Computed values

Calculations on trigonal Hf2N3Y (#164) with DFT (r2SCAN) yield a γ (most stable face and termination) of 1.54 J m-2 and a work function Φ for the most stable facet and termination of 1.77 eV.
With r2SCAN+rVV10, we obtain for Ac2TeSe (Fd-3m) a γ (most stable face and termination) of 0.64 J m-2 and a work function Φ for the most stable facet and termination of 2.41 eV.
Calculations on tetragonal BaCNNb (#129) with DFT (r2SCAN) yield a γ (most stable face and termination) of 0.38 J m-2 and a work function Φ for the most stable facet and termination of 1.91 eV.
Calculations on hexagonal Hf2N5Y3 (#194) with DFT (r2SCAN) yield a γ (most stable face and termination) of 1.62 J m-2 and a work function Φ for the most stable facet and termination of 3.61 eV.
Calculations on tetragonal AsCsGeRh4Si (#129) with DFT (r2SCAN) yield a γ (most stable face and termination) of 0.09 J m-2 and a work function Φ for the most stable facet and termination of 2.00 eV.
With r2SCAN+rVV10, we obtain for Y3Nb2CTe3 (P4/mmm) a γ (most stable face and termination) of 0.40 J m-2 and a work function Φ for the most stable facet and termination of 3.31 eV.
Calculations on trigonal H2Hf4N5 (#164) with DFT-PBEsol yield a γ (most stable face and termination) of 0.09 J m-2 and a work function Φ for the most stable facet and termination of 2.26 eV.
Calculations on BaLaHf2N4 (P4/nmm) with DFT (r2SCAN) yield a γ (most stable face and termination) of 0.41 J m-2.
With DFT (r2SCAN), we obtain for tetragonal Au38CsY18 (#123) a γ (most stable face and termination) of 0.08 J m-2 and a work function Φ for the most stable facet and termination of 1.29 eV.
Calculations on orthorhombic B2N2NiPdSr2 (#49) with DFT (r2SCAN) yield a γ (most stable face and termination) of 0.59 J m-2 and a work function Φ for the most stable facet and termination of 1.33 eV.
With DFT (r2SCAN), we obtain for Mn2PtB2 (Cmmm) (element: Pt) a γ (most stable face and termination) of 2.48 J m-2.
With DFT (r2SCAN), we obtain for monoclinic S8Ta12Tl (#5) a γ (most stable face and termination) of 0.13 J m-2 and a work function Φ for the most stable facet and termination of 3.76 eV.
With DFT (r2SCAN), we obtain for hexagonal BaCu18LaMg4 (#187) a γ (most stable face and termination) of 0.20 J m-2 and a work function Φ for the most stable facet and termination of 2.19 eV.
With DFT (r2SCAN), we obtain for BaTaO3 (Pm-3m) a γ (most stable face and termination) of 0.50 J m-2 and a work function Φ for the most stable facet and termination of 1.51 eV.
Calculations on orthorhombic Au5MgSr3 (#59) with DFT (r2SCAN) yield a γ (most stable face and termination) of 0.48 J m-2 and a work function Φ for the most stable facet and termination of 2.30 eV.
Calculations on cubic AlLa3O (#221) with DFT (r2SCAN) yield a γ (most stable face and termination) of 0.87 J m-2 and a work function Φ for the most stable facet and termination of 2.47 eV.
Calculations on tetragonal N36Th35 (#123) with DFT (r2SCAN) yield a γ (most stable face and termination) of 1.11 J m-2 and a work function Φ for the most stable facet and termination of 2.32 eV.
With DFT (r2SCAN), we obtain for hexagonal AlN3Sc4 (#194) a γ (most stable face and termination) of 1.44 J m-2 and a work function Φ for the most stable facet and termination of 2.99 eV.
Calculations on Sc2Be15Si2 (R-3m) (element: Si) with DFT (r2SCAN) yield a γ (most stable face and termination) of 1.28 J m-2, a work function Φ for the most stable facet and termination of 3.99 eV and an exposed Si fraction on the most stable surface (top view) of 43 %.
With DFT (r2SCAN), we obtain for tetragonal Al2B9Nd2 (#139) (element: Al) a γ (most stable face and termination) of 1.12 J m-2, a work function Φ for the most stable facet and termination of 4.06 eV and an exposed Al fraction on the most stable surface (top view) of 99 %.
With DFT (r2SCAN), we obtain for tetragonal IrLaO3ScSiSr (#129) a γ (most stable face and termination) of 0.80 J m-2 and a work function Φ for the most stable facet and termination of 2.56 eV.
Calculations on BaMn3Co8Sn3Sb2 (P4/mmm) with DFT (r2SCAN) yield a γ (most stable face and termination) of 0.43 J m-2 and a work function Φ for the most stable facet and termination of 1.90 eV.
With DFT (r2SCAN), we obtain for orthorhombic B4IrNb4 (#71) (element: Ir) a γ (most stable face and termination) of 2.85 J m-2, a work function Φ for the most stable facet and termination of 4.51 eV and an exposed Ir fraction on the most stable surface (top view) of 38 %.
With DFT (r2SCAN), we obtain for cubic MoN8Ti7 (#225) a γ (most stable face and termination) of 1.37 J m-2 and a work function Φ for the most stable facet and termination of 2.84 eV.
Calculations on hexagonal BaN9W6 (#189) with DFT (r2SCAN) yield a γ (most stable face and termination) of 0.39 J m-2 and a work function Φ for the most stable facet and termination of 2.47 eV.
Calculations on tetragonal strontium diazenide (#139) with DFT (r2SCAN) yield a γ (most stable face and termination) of 0.45 J m-2.
Calculations on monoclinic niobium pentoxide (#12) with r2SCAN+rVV10 yield a γ (most stable face and termination) of 0.58 J m-2.
Calculations on cubic Os4SiTi3 (#229) (element: Si) with DFT (r2SCAN) yield a γ (most stable face and termination) of 2.55 J m-2 and an exposed Si fraction on the most stable surface (top view) of 50 %.
Calculations on hexagonal C3HfNb2 (#194) with DFT (r2SCAN) yield a γ (most stable face and termination) of 2.05 J m-2 and a work function Φ for the most stable facet and termination of 3.53 eV.
With r2SCAN+rVV10, we obtain for Ba2La14Al4O5Te2 (I4/mmm) a γ (most stable face and termination) of 0.42 J m-2.
Calculations on tetragonal La5Mg (#123) with DFT (r2SCAN) yield a γ (most stable face and termination) of 0.62 J m-2.
Calculations on orthorhombic Ba2Pd3Y (#63) with DFT (r2SCAN) yield a γ (most stable face and termination) of 0.28 J m-2 and a work function Φ for the most stable facet and termination of 1.89 eV.